{"formula": "Ru(0001), with a quarter layer of O in hcp hollows (2×2)", "case": "C atom (in CO; bonded to O, and to Ru of the surface) of the adsorbed product of the step Ru(dmbd)(CO)3 → Ru(dmbd)(CO)2* + CO* (dmbd = 2,3-dimethylbutadiene), coverage 0.99 per nm²", "xc": "RPBE ΔSCF on r²SCAN+rVV10 geometries", "remark": "its lab check passed, but had no case like this; the product may have lower forms", "C 1s core-electron binding energy (CEBE) from EF on a scale anchored to one measured line [eV]": 285.43}
{"formula": "the gas-phase dissociation SnBr2I → SnBrI + Br", "xc": "r²SCAN-D4//ωB97X-D3(BJ)", "remark": "not checked against measurements", "bond dissociation energy D_0 [eV]": 1.72}
{"formula": "amorphous SiO2 with 4.1 OH per nm²", "case": "etch step (*O)2Si(OH)2 + HCOOH(g) → (*O)Si(OCHO)(OH)2 + *OH (HCOOH breaking the Si-O back bond; once the site has reacted with 1 H2O), at the Si that starts bonded to O at 1.61, O at 1.63, O at 1.63 and O at 1.63 Å, whose 1.63 Å bond breaks, 1.45 nm² cell", "xc": "HSE06-D3(BJ)//r²SCAN+rVV10 with a ωB97M-V cluster correction", "remark": "r2SCAN+rVV10 missed its lab check on barriers; one patch of a glass that a learned potential made; one site of one small amorphous model; the surface is metastable, as it has a lower form", "E_act (adsorbed reactants → TS) [eV]": 1.47, "ETS (relative to separated reactants) [eV]": 0.63, "reverse barrier [eV]": 0.61}
{"formula": "isolated neutral C–Cu atom pair", "case": "lowest electronic state found, spin-unrestricted", "xc": "scalar-relativistic MP2", "remark": "unlike r2SCAN's", "difference between the numbers of majority- and minority-spin electrons at 1.3 Å": 1, "difference between the numbers of majority- and minority-spin electrons at 1.4 Å": 1}
{"formula": "β-Ga2O3", "sg": "C2/m", "case": "interstitial Na", "xc": "r2SCAN meta-GGA", "Q_Bader(Na), q = +1 [e]": 0.83}
{"formula": "MoOF4* + Al* → MoOF3* + AlF* on Mo(110)", "xc": "optB88-vdW//rev-vdW-DF2", "remark": "this method puts whole depositions too far uphill", "reaction energy with each species adsorbed separately [eV]": -1.27}
{"formula": "NO/monoclinic HfO2(-111) adsorption system, bare surface", "case": "coverage 0.76 per nm², intact", "xc": "r²SCAN+rVV10", "total Bader charge summed over the adsorbate atoms, net of nuclear charge [e]": -0.03, "vacuum level shift ΔE_vac due to adsorption [eV]": -0.17, "unsigned net spin moment of the adsorbate by Hirshfeld population analysis [μB]": 0.92}
{"formula": "Σ49 (853)[-111] symmetric tilt grain boundary in fcc Rh", "xc": "r2SCAN meta-GGA", "remark": "this method missed its lab check", "interfacial energy of the grain boundary [J/m2]": 1.425, "area-normalized excess volume [Å]": 0.27}
{"formula": "butanal adsorbed on bare Co(0001)", "case": "coverage 1.19 per nm², intact", "xc": "r²SCAN+rVV10", "total Bader charge summed over the adsorbate atoms, net of nuclear charge [e]": -0.58, "ΔΦ [eV]": -0.90, "unsigned net spin moment of the adsorbate by Hirshfeld population analysis [μB]": 0.07}
{"formula": "the reaction SiHBr3* → SiBr3* + H* on Si-terminated C54-TiSi2(111)", "xc": "rev-vdW-DF2", "remark": "this method missed its lab check; no saddle, as the path falls straight to the products; the top lies below the separated reactants or products", "barrier along the proposed path, relative to the adsorbed reactant [eV]": -0.06, "apparent activation energy along the proposed path, relative to the reactant in the gas phase [eV]": -0.52}
{"formula": "substitutional Ge at a top-layer Si site of the Si-terminated ZrSi2(021) surface", "case": "axes c < a < b", "xc": "BEEF-vdW on rescaled rev-vdW-DF2 geometries", "remark": "the same calculation in rev-vdW-DF2 missed its lab check on pure metals", "substitution energy E_sub (Ge on the Si site, elemental solid reference states) [eV]": -0.32, "segregation energy E_seg with respect to the same type of site at a depth of 5.6 Å (negative if this site is favoured) [eV]": -0.57}
{"formula": "O⁻ formation from gaseous POBr by electron-induced ion-pair dissociation, leaving PBr⁺", "xc": "B2GP-PLYP-D3(BJ)//ωB97X-D3(BJ)", "remark": "not checked against measurements", "thermochemical reaction threshold ΔE(0 K) [eV]": 13.92}
{"formula": "am-InGaZnO4", "case": "O atom (bonded to 2 In, 1 Ga and 1 Zn; 2.73 Å from the defect) at an O vacancy (charge 0; the missing O was bonded to 1 In, 2 Ga and 1 Zn; nearest metals Ga at 1.5 Å, Ga at 1.7 Å, Zn at 2.2 Å, In at 2.4 Å and Ga at 3.5 Å)", "xc": "r2SCAN meta-GGA", "remark": "not checked against measurements; a learned potential made the glass; with the core hole its sign may differ", "O 1s BE shift (initial state only) vs. mean O BE of the defect-free film [eV]": 0.23, "initial-state contribution to the O 1s binding energy shift, referenced to the same atom with no defect present [eV]": 0.07}
{"formula": "vapor-phase oxidative addition (OA) step RhCl(PF3) + H2O → RhH(OH)Cl(PF3)", "xc": "ωB97M-V//ωB97X-D3(BJ)", "remark": "this method missed its lab check on transition metals' reaction enthalpies; a species has a lower, rearranged form", "enthalpy change of the reaction at 298 K [kJ mol⁻¹]": -16.9, "Gibbs free energy of the products relative to the reactants at 100 °C and 1 bar [kJ mol⁻¹]": 39.8, "Gibbs free energy of the products relative to the reactants at 200 °C and 1 bar [kJ mol⁻¹]": 54.9, "Gibbs free energy of the products relative to the reactants at 300 °C and 1 bar [kJ mol⁻¹]": 69.8, "Gibbs free energy of the products relative to the reactants at 400 °C and 1 bar [kJ mol⁻¹]": 84.4}
{"formula": "OH/PtSi(011), Si-terminated (axes b < a < c)", "case": "1.58 nm² cell", "xc": "rev-vdW-DF2", "remark": "the surface itself rearranges; lies above a mixture of thinner and denser layers in rev-vdW-DF2", "WF at 7.6 per nm² [eV]": 4.66, "adsorbate Bader charge, averaged over the adlayer, at 7.6 adsorbates/nm² [e]": -0.79, "WF at 10.1 per nm² [eV]": 4.88, "adsorbate Bader charge, averaged over the adlayer, at 10.1 adsorbates/nm² [e]": -0.79}
{"formula": "gadolinium–gallium co-doped tetragonal Hf0.5Zr0.5O2 (P42/nmc), on 3.12% and 3.12% of cation sites respectively, with 1.56% of O sites vacant as compensation", "case": "stress-free, one quasi-random Hf15Zr15GdGaO63 cell", "xc": "HSE06 on r²SCAN+rVV10 geometries", "remark": "not checked against measurements; 4f levels left out", "theoretical band gap (counting any defect levels) [eV]": 5.7}